| compound | space group | method | E<sub>f</sub> [eV per atom] |
|---|---|---|---|
| NbWZr2S8 | P3m1 | HSE06+D3(BJ) | -1.31 |